## Li4MnSi2O7 (Cc)
r²SCAN+U results
effective density of states for holes at T = 300 K: 5.4e+20 cm⁻³
energy offset ΔE to the next same-spin valence band: 0.00 eV
energy separation between the spin-up and spin-down valence-band maxima: 0.91 eV

## C24H16CuF6O4 (P-1)
r²SCAN+rVV10 results
effective density of states for holes at T = 300 K: 4.8e+20 cm⁻³
energy offset ΔE to the next same-spin valence band: 0.20 eV
energy separation between the spin-up and spin-down valence-band maxima: 0.11 eV

## CoPa2MoO8 (I-4, #82)
r²SCAN+U results
effective density of states for holes at T = 300 K: 5.2e+20 cm⁻³
energy offset ΔE to the next same-spin valence band: 0.09 eV
energy separation between the spin-up and spin-down valence-band maxima: 0.83 eV

## V(NH3)3F3 (P21/c, #14)
r²SCAN+U+rVV10 results
effective density of states for holes at T = 300 K: 5.8e+20 cm⁻³
energy offset ΔE to the next same-spin valence band: 0.00 eV
energy separation between the spin-up and spin-down valence-band maxima: 2.57 eV